With the study of adsorption in HSE06+D4 (starting from r2SCAN+rVV10's structures), we obtain for the (001) surface of AgCuSiTe3 (P21/m) an energy of adsorption of hydrogen from D4-corrected HSE06 of -0.09 eV, an E_ads of CO (HSE06+D4) of -0.14 eV and a difference in adsorption energies (H minus CO) at the HSE06-D4 level of 0.05 eV.
Calculations on a neutral Te vacancy in Pb5Bi2Te8 (P-3m1) (Te-rich) with r2SCAN+rVV10 yield a ΔE_f of 1.95 eV.
With r2SCAN+rVV10, we obtain for the (101) surface of LiPdIn4 (I4/mcm) an E_vac − E_F of 3.79 eV.
With r2SCAN, from the Fermi surface, we obtain for Cu3 Si1 Y2 (Pmm2) a directionally averaged Drude plasma energy of 4.77 eV.
With DFT (r2SCAN), we obtain for B in an interstitial position in N1 O1 Zr6 (R32) an E_b of one added B atom of 0.63 eV, a volume change on inserting one B atom of 6.4 Å^3 and a Δμ_tot of the cell upon incorporation of a single B atom of 0.00 μ_B.
With hybrid DFT (HSE06), we obtain for Au1 Ge4 K3 (Pmmn) a calculated bandgap energy of 1.19 eV.
Calculations on S1 Se2 Zn3 (Cc) with DFT (r2SCAN) yield a K_0 of 71 GPa.
With r2SCAN, from the Fermi surface, we obtain for Ni3Rh2 (Immm) a directionally averaged Drude plasma energy of 6.03 eV.
Calculations on the (0001) Br1 Cl1 Pt1 surface (R-3m) with r2SCAN+rVV10 yield a surface energy γ of 0.17 J/m^2.
Calculations on Hf5 N2 Zr2 (C2/m) with DFT (r2SCAN) yield a magnetic moment of 0.00 μ_B/atom.
Calculations on Cu1 Nb4 Si1 (P4/mcc) with DFT-PBEsol yield a formation energy of -0.28 eV/atom.
Calculations on Ge1 Pt7 (Fm-3m) with DFT (r2SCAN) yield a magnetic moment of 0.00 μ_B/atom.
With r2SCAN+rVV10, we obtain for Ba1 Sn3 (P63/mmc) (remark: metallic, and in good metals electrons carry most of the heat) an electronic part of the thermal conductivity (WF law, r2SCAN, 300 K) of 17.00 W/mK, a Debye sound velocity of 1.79 km/s, a maximum speed of sound in any direction of 3.05 km/s, a min. single-crystal sound speed (all directions) of 1.47 km/s, a polycrystalline specific acoustic impedance ρv_L of 19.4 MRayl and a minimum lattice thermal conductivity at 300 K (Cahill model) of 0.34 W/mK.
With DFT (r2SCAN), we obtain for K3 Np1 O6 (P21/c) a calculated bandgap energy of 0.87 eV.
With hybrid DFT (HSE06), we obtain for NbBO4 (I41/amd) a calculated direct band gap of 4.31 eV.
Calculations on As2 Ba1 O10 V2 (Cc) with r2SCAN+U yield a volume per atom of 13.1 Å³/atom.
With DFT (r2SCAN), we obtain for Sc1 Y3 (P63/mmc) a formation energy of 0.02 eV/atom.
With r2SCANh, we obtain for Cu2 Pb1 Te3 (Imm2) a volumetric mass density of 6.70 g/cm³.
Calculations on Ca16 O32 Rh1 Si7 (Cm) with DFT (r2SCAN) yield a magnetic moment of 0.05 μ_B/atom.
With DFT (r2SCAN), we obtain for Gd2 Hf1 N3 (C2/m) a weighted surface energy of the Wulff shape of 1.22 J/m^2, a Wulff shape flatness of 1.01, a Wulff shape elongation of 1.01, a Wulff shape sphericity Ψ of 0.81 and a formation energy ΔE_f for a 5 nm crystallite of -1.705 eV/atom.
With the study of adsorption in HSE06+D4 (starting from r2SCAN's structures), we obtain for the (110) As1 Zr3 surface (P42/n) an energy of adsorption of hydrogen from D4-corrected HSE06 of -1.15 eV, an energy of adsorption of nitrogen from D4-corrected HSE06 of -2.45 eV and a HSE06+D4 adsorption energy difference (H minus N) of 1.30 eV.
With DFT (r2SCAN), we obtain for Lu3 Th1 (P63/mmc) a K_0 of 47 GPa.
Experimentally, As2 Fe1 (Pnnm) has a density of 7.4 g/cm³ (loellingite). Calculations on As2 Fe1 (Pnnm) with DFT (r2SCAN) yield a volumetric mass density of 7.59 g/cm³, a decomposition energy (negative if stable) of -43 meV/atom and a cohesive energy per atom of 3.60 eV/atom.
Calculations on Al1 Cs1 O2 (Fd-3m) with r2SCAN+rVV10 yield a volumetric mass density of 4.80 g/cm³, a decomposition energy (negative if stable) of -167 meV/atom and a cohesive energy per atom of 5.40 eV/atom.
Calculations on SrPdIn2 (Cmcm) with r2SCAN+rVV10 yield a mean formation energy of a set of vacancies of 1.19 eV.
With DFT (r2SCAN), we obtain for Mg4CdSe5 (P3m1) a volumetric mass density of 3.74 g/cm³, a decomposition energy (negative if stable) of 2 meV/atom and a cohesive energy per atom of 3.38 eV/atom.
Calculations on the (013) B2 Ni1 Sc1 surface (Pnma) (spin-paired calculation) with DFT (r2SCAN) yield a surface energy γ of 2.26 J/m^2.
Calculations on Ag5 Ba2 La1 Se6 (C2/m) with r2SCAN+rVV10 yield a K_0 of 51 GPa.
Calculations on N6 Ta1 Zr5 (C2/m) with DFT (r2SCAN) (remark: 100% if the elements aren't told apart) yield a dominant facet family's share of the equilibrium crystal shape (ECS) area of 67 %.
With rev-vdW-DF2, we obtain for Bi4 S1 Te5 (Cm) a volumetric mass density of 7.46 g/cm³ and a decomposition energy (negative if stable) of 27 meV/atom.
With DFT (r2SCAN), we obtain for Ir3 Sc5 (P63/mcm) a magnetic moment of 0.00 μ_B/atom.
With r2SCAN+rVV10, we obtain for tetragonal Na2ZnSnS4 a volume per atom of 23.9 Å³/atom.